Computed values

formula	functional	result
Fm-3m BaF2(111) on P-3m1 SrMg2As2(0001), fit 2	r²SCAN+rVV10	work of separation per unit area 0.633 J/m²; smallest cross-interface atomic separation 1.90 Å; interface dipole (ID) -1.27 eV
trigonal Sc2C(0001)/hexagonal V2AlC(0001) interface	r²SCAN+rVV10	work of separation per unit area 3.19 J/m²; smallest cross-interface atomic separation 2.85 Å; CPD -0.694 eV
bcc Ta(110)/β-W(110) interface	r²SCAN+rVV10	work of separation per unit area 5.68 J/m²; smallest cross-interface atomic separation 2.59 Å; CPD 0.729 eV
rhombohedral AlF3(01-12)/tetragonal ZrO2(100) interface	r²SCAN+rVV10	work of separation per unit area 0.543 J/m²; smallest cross-interface atomic separation 2.22 Å; interface dipole (ID) -0.757 eV